First-principles data

## orthorhombic CuNd₂O₄ in Cmce, #64
HSE results
remark: 4f levels left out
calculated least direct gap: 3.53 eV

## IrSeBr in Pmn21
HSE results
calculated least direct gap: 1.30 eV